Computed values

* lithium thallium palladium bromide Li2TlPdBr6 (P-1): r2SCAN+rVV10 and PBEsol+U highest polar LO phonon frequency 295 cm⁻¹
* strontium zinc iridium oxide SrZnIrO5 (C2/c): r2SCAN and HSE06 high-frequency dielectric constant 6.69, ε_ion 17.0, refr. index 2.59, birefringence δ 0.307, below-gap reflectance 0.196, electronic polarizability 16.3 Å³ per formula unit
* Mn2Si(P2O7)2 (C2/c), at 300 K: r2SCAN+U κph 2.2 W/m·K, κ_lat without phonon-isotope scattering 2.2 W/m·K, κ_lat (grain size 100 nm) 1.9 W/m·K, lattice contribution to the thermal diffusivity 1.0 mm²/s, constant-volume volumetric heat capacity ρc_v 2.10 MJ/(m³ K), heat-capacity-weighted anharmonic phonon linewidth as a percentage of frequency 2.6
* marcasite-type FeSe2 (Pnnm): DFT (r2SCAN) relative change in cell parameter a (%) for a relative volume change of 1% 0.33, relative change in lattice constant b (%) for a volume expansion of 1% 0.32, Δc/c (%) per 1% ΔV/V 0.35